Simulation summary

At the MS-PBEl level, trigonal sodium lithium niobium selenide NaLiNb2Se4 (space group P-3m1, trigonal) shows a computed largest energy gap near the Fermi level of 0.727 eV and a computed energy gap between occupied and unoccupied states of 0.727 eV.
As measured, Si0.5Ge0.5 (alloy, amorphous) has an optical gap of 1.43 eV (film, hydrogenated a-Si,Ge:H, about 50 at.% Ge, magnetron sputtered, Tauc plot). At the vdW-DF-cx level, the Sn_Ge defect (site 2 of 3) in monoclinic GeSi (space group C2, monoclinic) (1 of 15 replaced) shows a computed largest energy gap near the Fermi level of 0.429 eV and a computed energy gap between occupied and unoccupied states of 0.429 eV.